First-principles data

Q: What does r²SCAN ΔSCF give for Na(i)-Zn(Si) in silicon-I (charge -1, atom: Zn with 4 Si at 2.28 to 2.45 Å and 1 Na at 2.46 Å, part of the defect) (remark: such values missed their lab check, which had only other elements; one k-point can split like atoms by about 0.3 eV)?
A: The ΔEB(Zn 2p) relative to Zn_Si (q = -2) is 0.49 eV, the Zn 2p BE shift due to initial-state effects, relative to the Zn-on-Si defect at q = -2 is 0.34 eV and the final-state screening term in ΔEB(Zn 2p) relative to Zn_Si(q = -2) is 0.15 eV.

Q: What does r²SCAN on r²SCAN+rVV10 geometries give for reacted AlMe3 (split into C2H6Al (on O) and CH3 (on Si)) on amorphous SiO2 with 4.1 Si-CH3 per nm² (coverage 0.69 per nm²) (remark: one small patch, and a learned potential made the glass; other products may be lower)?
A: The adsorbate-induced vacuum level shift relative to the adsorbate-free surface is -0.09 eV.

Q: What does HSE06 on r²SCAN geometries give for the O atom (of those within 4 Å) whose 1s level changes most at an O vacancy holding two H (charge 0) in amorphous InGaZnO4 (cooled at 270 K/ps) (remark: such values missed their lab check; a learned potential made the glass; some sites include a lasting rearrangement of the glass)?
A: The site-averaged magnitude of C_Q for ¹⁷O (8 sites) is 3.89 MHz, the ¹⁷O C_Q magnitude (min of 8 sites) is 1.01 MHz, the maximum magnitude of the ¹⁷O quadrupolar coupling constant C_Q over 8 sites is 7.07 MHz and the site-to-site variation in the absolute ¹⁷O quadrupole coupling constant C_Q (1σ, 8 sites) is 2.27 MHz.

Task: estimate the r²SCAN-D4//ωB97X-D3(BJ) result for gaseous In(dmp) (name: (3-dimethylaminopropyl)indium) (remark: not checked against measurements).
Answer: first vertical ionization energy 6.35 eV and adiabatic ionization energy 6.15 eV

Q: What does HSE06 on r²SCAN geometries give for an O atom (bonded to 2 In and 2 Zn; 3.53 Å from the defect) at an O vacancy (charge 0; the missing O was bonded to 3 In and 1 Zn; nearest metals Zn at 1.9 Å, In at 2.1 Å, In at 2.2 Å, In at 2.7 Å and Zn at 3.3 Å) in amorphous In-Zn oxide (In:Zn = 1:1) (remark: such values missed their lab check; a learned potential made the glass; the structure isn't a minimum in HSE06; it may ionize in a larger cell)?
A: The C_Q(¹⁷O) is -1.90 MHz.

Q: What does transition-state theory on r²SCAN+rVV10 give for the reaction Si-C + HF → Si-F + H-C of one molecule with one Si-C bond in amorphous Si40O40N18C10H14 cell representing SiOCN with 11 at.% H (one typical site, d(Si–C) = 1.86 Å, ∠Si–C–X = 109°, 110° and 112° to this bond, attacked Si coordination 2 O + 1 N + 1 C, leaving C coordination 2 H + 2 Si) (remark: not checked against measurements; the glass is a bond-switching model; may be several orders of magnitude too high; no tunnelling or back reaction)?
A: The intrinsic rate constant at 25 °C with the molecule in place at the bond (log10 of the value in s⁻¹) is -11.9 and the log10 per-bond rate (s⁻¹, equilibrated with 1 bar of gas, 25 °C) is -15.9.

Task: estimate the RPBE//rev-vdW-DF2 result for the reaction CH2* → CH* + H* on Pt(111) (remark: not checked against measurements).
Answer: reaction energy for separately adsorbed reactants and products -0.52 eV

Task: estimate the r²SCAN+rVV10 result for GaEt3 adsorbed on fluorinated α-Al2O3(0001), with 15.3 bridging F per nm² (coverage 0.73 per nm², intact) (remark: not checked against measurements).
Answer: E_slab+ads − E_slab − E_ads,free -0.58 eV

Task: estimate the PBEsol on r²SCAN+rVV10 geometries result for a nonpolar o-phase (Pbcn) HfO2 (101) film with 8 layers of metal ions and vacuum on both sides (H2O adsorbed on both surfaces at 3 per 41 Å² each, indexed to lattice parameters 4.9, 5.7 and 5.2 Å) (remark: not checked against measurements).
Answer: energy above the monoclinic bulk (space group P21/c), with H2O referenced to the free molecule at 0 K 79.7 meV per cation and bulk energy difference ΔE, parent phase minus monoclinic (P21/c) phase 133.1 meV per cation

Q: What does CCSD(T)//ωB97X-D3(BJ) give for the gas-phase dissociative electron attachment e⁻ + n-C5H12 → nPr⁻ + C2H5 (parent molecule: pentane) (remark: not checked against measurements)?
A: The 0 K thermochemical limit for the reaction is 3.75 eV.

Task: estimate the HSE06 + one-dimensional multiphonon theory result for N on Ga's site in wurtzite GaN (P63mc) (net spin 1 μB at charge +1 and 0 μB at charge 0) (remark: other routes probably dominate; depends on where the coupling is taken; such values missed their lab check badly, and real capture can be far faster).
Answer: direct NMP electron capture cross section, 300 K, charge state +1 9.8e-19 cm², direct NMP electron capture cross section, 150 K, charge state +1 8.9e-19 cm², direct NMP electron capture cross section, 450 K, charge state +1 1.6e-18 cm², electron trapping coefficient at 300 K via direct multiphonon emission, trap charge state +1 prior to capture 2.6e-11 cm³/s and Ea of the electron capture cross section around 300 K, defect initially in charge state +1 0.02 eV

Q: What does RPBE//rev-vdW-DF2 give for Ru(CH3C(O)CHC(CH2)O)(acac) adsorbed on Ru(10-15) (acac: acetylacetonate) (remark: the same calculation in rev-vdW-DF2 missed its lab check)?
A: The formation energy taking Ru(s), CH4(g), H2O(g) and H2(g) as the reference states is 11.61 eV.

Q: What does B2GP-PLYP-D3(BJ)//ωB97X-D3(BJ) give for the gas-phase dissociation GeCl3(dmae) → GeCl2(dmae) + Cl (dmae: 2-dimethylaminoethoxo) (remark: not checked against measurements)?
A: The bond cleavage energy at 0 K is 3.56 eV.

Q: What does ωB97M-V//r²SCAN+rVV10 give for the etch reaction LaF3(s) + 3 H2(g) → LaH3(g) + 3 HF(g) of bulk LaF3 (P-3c1) (remark: only r2SCAN+rVV10 has a lab check's verdict)?
A: The overall ΔE per removed atom is 12.09 eV.

Q: What does LAK on r²SCAN geometries give for an O atom (bonded to 1 In, 1 Ga and 1 Zn at 1.84 to 2.11 Å) in amorphous mixed oxide of indium, gallium and zinc in the atomic proportions 2:2:1 (melt-quench model no. 8, without defects) (remark: such values missed their lab check; a learned potential made the glass)?
A: The C_Q(¹⁷O) is 4.39 MHz.

Task: estimate the ωB97M-V//ωB97X-D3(BJ) result for gaseous GeCl3(NHMe) (name: trichloro(methylamino)germane) (remark: not checked against measurements).
Answer: first vertical ionization energy 9.86 eV, adiabatic ionization energy 9.05 eV, EA_adiab 1.46 eV and vertical detachment energy of the anion 3.29 eV

Task: estimate the ωB97X-D3(BJ) result for the gas-phase reaction Mo(N(CH3)2)4 + SiH3NHSiH3 → Mo(N(SiH3)2)(N(CH3)2)3 + HN(CH3)2 (second reactant: a molecular model of an imide bridge; surface modeled: silicon nitride).
Answer: activation entropy at 298 K and 1 bar relative to the separated reactants on the singlet surface -211.0 J/(mol K) and ZPE correction to the singlet barrier height measured from the isolated reactants 0.8 kJ/mol

Task: estimate the rev-vdW-DF2 result for the Langmuir–Hinshelwood step NH* + O* → OH* + N* on Al/Ni-terminated NiAl(110) (remark: not checked against measurements).
Answer: reaction energy for separately adsorbed reactants and products 0.81 eV

Task: estimate the r2SCAN result for the Si_Cu-B_i pair in Cu (copper) (Fm-3m) (cell with 108 lattice sites, defect–defect distance 3.31 Å, 3 bridging host atoms, B 6-fold coordinated to Cu).
Answer: shortest B-Cu interatomic distance 1.92 Å

Task: estimate the PBEsol result for the fcc Ir(111)/Ir(111) interface with 3.5 × 10¹⁴ Si atoms/cm² between the two sides (bottom-up layer sequence, 0° between close-packed rows, leads aligned with one another) (remark: the same calculation in r2SCAN missed its lab check; an idealized interface; the parted faces rebuild).
Answer: work of separation for the easiest cleavage plane 4.86 J/m²

Q: What does B2GP-PLYP-D3(BJ)//ωB97X-D3(BJ) give for the gas-phase dissociative electron attachment e⁻ + TaF4(NHMe) → TaF3(NHMe) + F⁻ (remark: not checked against measurements)?
A: The 0 K thermochemical limit for the reaction is 2.96 eV.

Task: estimate the HISS result for interstitial oxygen in amorphous indium zinc oxide (In:Zn = 1:5) (at a site where it rests at charge 0 as a peroxide ion, with O bonded to Zn at 1.96 Å, Zn at 2.01 Å, Zn at 2.17 Å, and O bonded to Zn at 2.05 Å, In at 2.20 Å) (remark: a learned potential made the glass; not checked against measurements, and a related check on crystals missed; a single hole may be bound too weakly; one site in one model; a lower form of another sort isn't counted).
Answer: effective two-electron correlation energy (U_eff) -1.19 eV

Task: estimate the r2SCAN result for the N(O) defect in monoclinic zirconia (O site with CN = 3, net defect charge -1 e).
Answer: d(N–Zr) to the closest Zr atom 2.00 Å, spring constant for stretching between nitrogen and the closest zirconium atom 11.4 eV/Å², distance between N and its 2nd closest neighboring Zr atom 2.02 Å, radial N–Zr force constant kr (2nd closest neighbouring Zr atom) 9.6 eV/Å², 3rd shortest N–Zr interatomic distance 2.10 Å and N–Zr bond-stretching force constant k (3rd closest Zr atom) 6.0 eV/Å²

Task: estimate the r²SCAN-D4//ωB97X-D3(BJ) result for the gas-phase dissociative ionization e⁻ + BH2(NHMe) → BH(NHMe)⁺ + H + 2 e⁻ (remark: not checked against measurements).
Answer: 0 K thermochemical limit for the reaction 11.12 eV

Q: What does LAK give for Sr2Pd2Al (Fdd2) (r2SCAN structure, axes c < a < b)?
A: The ρλ along the a axis at constant λ is 35.2 ×10⁻¹⁶ Ω m², the product of bulk resistivity and electron mean free path for current along b, with constant mean free path is 22.8 ×10⁻¹⁶ Ω m², the (ρ₀λ)_c, constant mean free path is 42.5 ×10⁻¹⁶ Ω m² and the ρλ (constant λ, from direction-averaged σ) is 31.3 ×10⁻¹⁶ Ω m².

Task: estimate the LC-ωPBE-D3(BJ)/SMD//B3LYP-D4 result for the HF-assisted Si-O hydrolysis step in aqueous etching of SiO2 (modeled by the Si(OSiH3)2F-OSiH3 cluster) (with 3 extra explicit water molecules and 1 M etchant, via an associative route) (remark: this method missed its lab check).
Answer: ΔGRC relative to isolated reactants (T = 25 °C) 28.9 kJ/mol, Gibbs free energy of the first transition state (Si-O bond formation) relative to the separated reactants at 25 °C 60.6 kJ/mol, relative Gibbs energy of the intermediate adduct (25 °C, separated reactants taken as zero) 49.9 kJ/mol, G(TS2) − ΣG(isolated reactants) for Si–O bond breaking with 3 H transfers at 25 °C 68.1 kJ/mol and ΔGPC relative to isolated reactants (T = 25 °C) 37.8 kJ/mol

Q: What does LC-ωPBE-D3(BJ)/SMD//B3LYP-D4 give for the combined attack of H3PO4 and H3O⁺ on a Si(OH)3-OSiH3 cluster representing SiO2 with Si–O bond rupture in aqueous medium (with 3 extra water molecules treated explicitly, 1 mol L⁻¹ preassembled etchant, via an associative pathway) (remark: this method missed its lab check)?
A: The ΔGRC relative to isolated reactants (T = 25 °C) is 11.2 kJ/mol, the Gibbs free energy of the first transition state (Si-O bond formation and 2 H transfers) relative to the separated reactants at 25 °C is 59.3 kJ/mol, the free energy of intermediate 1 (adduct) at 25 °C with respect to the separated reactants is 43.4 kJ/mol, the free energy of the hydrogen-transfer transition state TS2 with respect to the isolated reactants at 25 °C is 63.8 kJ/mol, the ΔG of the second intermediate vs. separated reactants (adduct, 25 °C) is 56.1 kJ/mol and the Gibbs free energy of TS3 (Si-O bond cleavage and H transfer) relative to the separated reactants at 25 °C is 61.5 kJ/mol.

Q: What does optB88-vdW//rev-vdW-DF2 give for the reaction Mo(N(CH3)2)2* → Mo(N(CH3)2)* + N(CH3)2* on Si-terminated tetragonal MoSi2(112) (remark: the same calculation in rev-vdW-DF2 missed its lab check; no saddle was found on the path)?
A: The activation energy along the proposed path, from the adsorbed reactant is 0.90 eV.

Task: estimate the r2SCAN result for the P(Si) defect in TiSi2 (titanium disilicide) (Cmcm) (Si (4c), 1NN: Si, 2.51 Å) (remark: not checked against measurements).
Answer: formation energy relative to the most stable P site in the extreme Ti-rich limit, where a native defect has zero formation energy 0.16 eV, formation energy relative to the most stable P site in the extreme Si-rich limit, where a native defect has zero formation energy 0.16 eV and formation energy above that of the most favorable P site, for chemical potentials at the middle of their allowed range 0.16 eV

Task: estimate the r²SCAN-D4//ωB97X-D3(BJ) result for gaseous NEtMe2 (name: ethyldimethylamine) (remark: this method's mean absolute error is over its lab check's limit).
Answer: first vertical ionization energy 8.09 eV